Calculated properties

[LDA] MgSnN2 (P-6m2) (remark: doubtful: it includes the strain energy of another functional's geometry): E_f = -0.40 eV per atom
[revTPSS] Al3V3N8 (R3) (remark: doubtful: it includes the strain energy of another functional's geometry): E_f = -0.75 eV per atom